Computed values

Within r²SCAN, La<sub>4</sub>NiPt [P2<sub>1</sub>/m] is found to have a resistivity times mean free path along worst axis of 42.2 ×10⁻¹⁶ Ω m².
Within r2SCAN+rVV10 shifted to the HSE06 gap, LiCuPaTe<sub>3</sub> [Cmcm] is found to have a direct absorption at 589 nm of 8.9 per μm.
Within r2SCAN+rVV10 shifted to the HSE06 gap, CoSCl [Pmmn] is found to have a direct absorption at 589 nm of 50 per μm.
Within r2SCAN with HSE06 band edges, interstitial O (O<sub>i</sub>) in erbium pyrogermanate (Er<sub>2</sub>Ge<sub>2</sub>O<sub>7</sub>) (remark: further charges may be stable; 4f levels left out) is found to have a transition level above valence band (0/-2) of 2.75 eV and a transition level below conduction band (0/-2) of 3.02 eV.
CaB<sub>4</sub>O<sub>6</sub>F<sub>2</sub> [P-1] (temperature: 300 K) was studied in r²SCAN, where its frequency below which heat is carried in 100 nm grains (50%) equals 113 cm-1.
Pt<sub>6</sub>Ga<sub>8</sub>Al [R-3] was studied in r²SCAN, where its field gradient Vzz (Pt) equals -1.81 ×10²¹ V/m² and its field gradient's asymmetry (Pt) equals 0.24.
Sb<sub>2</sub>SiTe<sub>4</sub> [R-3m] was studied in HSE06 with spin–orbit coupling, where its undoped Seebeck coefficient with scattering by density of states (900 K) equals 32 μV/K.
FePd<sub>6</sub>Au<sub>2</sub> [C2/m] was studied in r²SCAN, where its field gradient Vzz (Au) equals -5.82 ×10²¹ V/m², its field gradient's asymmetry (Au) equals 0.16, its quadrupole coupling size (Au) equals 77.0 MHz and its highest NQR line (Au) equals 38.6 MHz.
Within r²SCAN, Ca2AuGa3Al4 [P-4m2] is found to have a field gradient Vzz (Au) of -18.6 ×10²¹ V/m² and a field gradient's asymmetry (Au) of 0.00.
Iridium-193 Mössbauer spectra of Li<sub>2</sub>Tl<sub>2</sub>IrO<sub>6</sub> [C2/m] was studied in r²SCAN, where its quadrupole splitting (Ir) equals 1.80 mm/s, its field gradient Vzz (Ir) equals 11.2 ×10²¹ V/m² and its field gradient's asymmetry (Ir) equals 0.50.
Ba<sub>2</sub>Sr<sub>13</sub> [P-1] was studied in r²SCAN, where its states at Fermi level equals 0.23 per eV per atom and its unenhanced Sommerfeld coefficient equals 8.1 mJ/(mol K²).
Free holes in calcium metaborate(I) was studied in HSE06 with spin–orbit coupling, where its Seebeck coefficient at 900 K (doping 1e+18 per cm³) equals 825 μV/K, its Seebeck coefficient at 900 K (doping 1e+19 per cm³) equals 626 μV/K, its Seebeck coefficient at 900 K (doping 1e+20 per cm³) equals 428 μV/K and its Seebeck coefficient at 900 K (doping 1e+21 per cm³) equals 236 μV/K.
Within r²SCAN, Cd4Al6O12S [I-43m] (at 300 K) is found to have a lattice thermal conductivity of 8.9 W/(m K), an isotopically pure lattice thermal conductivity of 9.0 W/(m K), a lattice thermal conductivity in 100 nm grains of 3.9 W/(m K), a lattice thermal diffusivity of 4.5 mm²/s and a heat capacity weighted anharmonic linewidth percent of frequency of 1.2.
CaBi2 [Cmcm] was studied in r2SCAN with spin–orbit coupling (remark: The undoped crystal's own electrons and holes change the coefficient by 10 μV/K or more up to 10²¹ per cm³ at 300 K, up to 10²¹ at 600 K and up to 10²¹ at 900 K, and the second set's often at heavier doping and lower temperature too. Those values, of which some even have their sign reversed, hang on the overlap, and on giving electrons and holes the same relaxation time. r2SCAN can close a real gap), where its undoped Seebeck coefficient with scattering by density of states (300 K) equals 0 μV/K.
Ti<sub>2</sub>Co<sub>2</sub>Au [P4/mbm] was studied in r²SCAN, where its best other order less best altermagnet equals 9.8 meV per magnetic atom.
Within r2SCAN with spin–orbit coupling, NiRh4ZnIn2 [P4/mmm] is found to have an orbital moments (spins along c, Rh) of 0.019 μB, an orbital moments (spins along [110], Ni) of 0.099 μB and an orbital moments (spins along [110], Rh) of 0.017 μB.